Simulation summary

| Crystal | Space group | System | Theory | Net spin moment of the cell [μB] | Largest spin moment on one atom [μB] |
|---|---|---|---|---|---|
| Ge1 O8 Zr3 | I-42m | Au_Zr (8-fold site), 1 out of 6 | r2SCAN | 1 | 0.364 |